Compound & Space group & System & Theory & Mean transverse strain [%] \\
\hline
Ti3HfCP3 & R3m & -4.5% uniaxial strain along [0001] & PBE & 1.540 \\